DFT results

formula, case, functional, remark, net Mo growth per cycle (200 °C) [atoms/nm²], net Mo growth per cycle (300 °C) [atoms/nm²], net Mo growth per cycle (400 °C) [atoms/nm²]
"thermal ALD of Mo on Mo(321) from MoOCl4, then N2H4", "doses: 10 Pa for 2 s then 100 Pa for 10 s, with 5 s purges", a mean-field microkinetic model on rev-vdW-DF2 (worse than guessing on published processes), "this model missed its lab check; every site acts as a step edge in the model; saturation is unsure, as dense layers rebuild the surface; no growth of Mo, with solid MoO2 favoured; that may be false, as this functional puts deposition too far uphill", 0.00, 0.00, 0.00